Compound & Symmetry & System & Functional & Result \\
\hline
Ta2MoN3 & R32 & uniaxially strained by -1% along [0001] & AM05 & electronic DOS in a window of about ±0.2 eV centered on the Fermi energy 0.383 states/eV per atom \\
BaNi3Ag2 & P6/mmm & - & DFT-PBEsol & calculated band gap 0.00 eV \\
Zn3Al2S5Se & R3 & -0.5% biaxial strain in the (0001) plane & r²SCAN+D3(BJ) & average high-frequency dielectric constant 5.087; long-wavelength refractive index n∞ averaged over polarisation directions 2.256; linear birefringence (e-ray index minus o-ray index) 0.018 \\
Cu2ZnSnS3Se & P1 & +2% uniaxial strain along [010] & DFT-r2SCAN & calculated direct band gap 0.348 eV \\